Computed values

| Compound | Space group | Case | Theory | Remark | ω<sub>max</sub>(Γ) [1/cm] |
|---|---|---|---|---|---|
| Au<sub>4</sub>Rb<sub>4</sub>Se<sub>2</sub>TeS | Imm2, no. 44 | at 4 GPa | GGA-PBEsol | without LO-TO splitting | 351 |
| CaKBr<sub>3</sub> | Cmcm, no. 63 | -2.25% biaxial strain in the (001) plane | r2SCAN meta-GGA | without LO-TO splitting | 223 |
| MnCuAgSiTe<sub>4</sub> | I-4, no. 82 | - | GGA-PBEsol | without LO-TO splitting | 329 |
| Ge<sub>3</sub>Si<sub>11</sub> | R3m, no. 160 | - | HSE06 hybrid DFT | without LO-TO splitting | 512 |